Calculated properties

At the r²SCAN+rVV10 level, a free-standing (111) film of 6 cation layers cut from monoclinic (P21/c) HfO2 (bare) (remark: not checked against measurements) shows an average bond length in cation layer 1 from the surface (averaged over both surfaces) of 2.100 angstrom, an average bond length in cation layer 2 from the surface (averaged over both surfaces) of 2.122 angstrom and an average bond length in cation layer 3 from the surface (averaged over both surfaces) of 2.124 angstrom. According to r2SCAN, Sn₃PtBa (I4mm, no. 107) (r2SCAN-optimized geometry) has a Sharvin conductance per unit area through the (001) plane of 0.287 ×10¹⁵ S/m², a Sharvin conductance per unit area through the (100) plane of 0.367 ×10¹⁵ S/m², a Sharvin conductance per unit area through the (110) plane of 0.364 ×10¹⁵ S/m², a Sharvin conductance per unit area through the (101) plane of 0.364 ×10¹⁵ S/m² and a Sharvin conductance per unit area through the (111) plane of 0.363 ×10¹⁵ S/m². At the HSE06 on r²SCAN+rVV10 geometries level, monoclinic (P21/c) Hf0.5Zr0.5O2 with Ti on 18.8% of the cation sites (stress-free, one quasi-random Hf13Zr13Ti6O64 cell) (remark: not checked against measurements) shows a calculated VBM–CBM gap (counting any defect levels) of 4.5 eV. At the r²SCAN-D4//ωB97X-D3(BJ) level, the gas-phase dissociative ionization e⁻ + Al(EtCp)Me → AlMe⁺ + EtCp + 2 e⁻ (remark: not checked against measurements) shows a 0 K thermochemical threshold energy of 9.71 eV. At the HSE06 level, Pt₂YSi₂ (I4/mmm, no. 139) (r2SCAN-optimized geometry) shows a Sharvin conductance per unit area through the (001) plane of 0.744 ×10¹⁵ S/m², a Sharvin conductance per unit area through the (100) plane of 0.608 ×10¹⁵ S/m², a Sharvin conductance per unit area through the (110) plane of 0.587 ×10¹⁵ S/m², a Sharvin conductance per unit area through the (101) plane of 0.644 ×10¹⁵ S/m² and a Sharvin conductance per unit area through the (111) plane of 0.611 ×10¹⁵ S/m². At the r²SCAN+rVV10 level, AlCl₃ on 4H-SiC(0001) terminated by one OH group per surface Si atom (molecular adsorbate, areal density 1.02 nm⁻²) (remark: not checked against measurements; an idealized termination; counts from the monomer, though the vapour can be largely dimers) shows an E_ads (negative for stable adsorption) of -1.77 eV. At the r²SCAN-D4//ωB97X-D3(BJ) level, the gas-phase dissociative ionization e⁻ + tBuNH2 → NHtBu⁺ (rearranged) + H + 2 e⁻ (parent molecule: tert-butylamine) shows a 0 K thermochemical threshold energy of 9.07 eV. According to r²SCAN with semicore states, a Zn atom (bonded to 4 O at 1.91 to 2.31 Å) in amorphous multicomponent oxide with In, Ga and Zn cations in a mole ratio of 3:1:1 (quenched sample no. 3, free of defects) (remark: such values missed their lab check; a learned potential made the glass) has an electric quadrupole interaction constant C_Q(⁶⁷Zn) of 41.3 MHz. At the LDA on r²SCAN+rVV10 geometries level, a substrate-free ZrO₂ film with a thickness of 8 cation layers, cut parallel to the (101) plane of the polar Pca21 crystal (polar axis ∥ c, double-sided NH₃ adsorption at 3 per 37 Å² per face) (remark: not checked against measurements) shows a relative energy of the parent bulk polymorph, referenced to bulk monoclinic P21/c of 40.1 meV per cation. According to optB88-vdW//r²SCAN+rVV10, the reaction Ru(EtCp)2 → C14H17Ru* + H* (by C-H scission; Ru(EtCp)2 = bis(ethylcyclopentadienyl)ruthenium) at a full inhibitor layer of HCOOH (bound by HCOOH → CHO2* + ½ H2; 6.7 per nm²), less one molecule per cell, on clean Cu(111) (slab cell with a surface area of 1.48 nm²) (remark: not checked against measurements) has a ΔEr for forming the adsorbed products from the non-interacting reactants of 0.65 eV. According to rev-vdW-DF2, the band of the rock of CH3 bonded to N (mixed with the bend of CH bonded to two C and Hf; the 3rd highest in wavenumber of 3 such; 4 modes per cell) at the reacting site after the step O-H* + HfCp(NMe2)3 → O-Hf(C5H5)(NMe2)2* + HNMe2 on α-cristobalite SiO2(101) with 4.9 single silanols per nm² (1.6 nm² cell) (remark: such values missed their lab check in r2SCAN+rVV10; the product may have lower forms) has an intensity-weighted band center in the harmonic approximation of 1050 1/cm. According to r2SCAN, an O atom (bonded to 1 In and 2 Ga at 1.87 to 2.07 Å) in amorphous InGaZnO4 of low density (5.53 g/cm³) (defect-free, quenched sample 5) (remark: such values missed their lab check; a learned potential made the glass) has a ¹⁷O C_Q of 5.28 MHz and an asymmetry parameter η of the electric field gradient tensor of 0.23. At the r²SCAN + Landauer transport level, the Σ43 (335)[1-10] symmetric tilt grain boundary in rock-salt TiN (remark: this method missed its lab check on pure metals' clean boundaries; may not be converged) shows an AR of 1.22 fΩ m², a mean probability of electron backscattering at the interface of 61.3 % and a ballistic Landauer conductance per unit area of 0.5040 ×10¹⁵ S/m². According to RPBE ΔSCF on r²SCAN+rVV10 geometries, a surface Ru atom (bonded to O and 9 Ru, and to Cl of the adsorbate; 1.1 Å below the adsorbate-free surface's top heavy atom; one of 6 alike) beside reacted GaCl3 (split into ClGa (on Ru) and 2 × Cl (on Ru)) on Ru(0001), with a quarter layer of O in hcp hollows (2×2) (coverage 0.99 per nm²) (remark: its lab check passed, but had no case like this; other products may be lower) has a BE(Ru 3d5/2) relative to the Fermi edge with single-line experimental calibration of 280.23 eV and a XPS chemical shift of Ru 3d5/2 from the substrate component of 0.24 eV. According to CCSD(T)//ωB97X-D3(BJ), the gas-phase dissociative ionization e⁻ + TaCl2(OEt) → TaCl(OEt) + Cl⁺ + 2 e⁻ (remark: not checked against measurements; a ground state's spin is unsure) has a 0 K thermochemical threshold energy of 17.64 eV. At the CCSD(T)//PBE0-D3(BJ) level, the gas-phase reaction Ti(NEt2)(OMe)3 → Ti(NEt2)(OMe)2 + OMe (remark: not checked against measurements) shows a bond-breaking enthalpy at 298 K of 411.1 kJ/mol.